| Formula | Symmetry | Case | Method | Remark | Result |
|---|---|---|---|---|---|
| VWSi2 | Immm | - | r2SCAN meta-GGA | - | maximum local moment m_max 0.78 Bohr magnetons; μ_0M_s 0.00 T; magnitude of the spin polarization at the Fermi level 0.00 %; energy advantage of parallel spin alignment over the best alternative arrangement -17 meV per magnetic atom |
| BaHfSe₃ | #62 | - | a fit to the RPA's screening (on r²SCAN's bands) | - | range-separation parameter 1.24 Å⁻¹ |
| Bi2FePdO6 | Pm | - | r²SCAN+U+rVV10 | - | volume 13.2 Å3/atom |
| MnAlSi2 | Cmcm | - | r2SCAN meta-GGA | the magnetic order is undecided | maximum local moment m_max 2.18 Bohr magnetons; μ_0M_s 0.00 T; magnitude of the spin polarization at the Fermi level 0.00 %; energy advantage of parallel spin alignment over the best alternative arrangement -1 meV per magnetic atom |
| O₆Ru₂Ti | #136 | no spin | r²SCAN+U | - | volume 10.5 Å3/atom |
| TlFeO2 | P21 | - | r²SCAN+U | - | volume 17.9 Å3/atom |
| Bi₃CaMg₅ | #164 | - | r2SCAN meta-GGA | - | E_f -0.45 eV atom⁻¹ |
| Au₂Cu₂O₄Ti | #166 | - | r²SCAN+U | the magnetic order is undecided | net magnetic moment μ 0.00 μ_B/atom |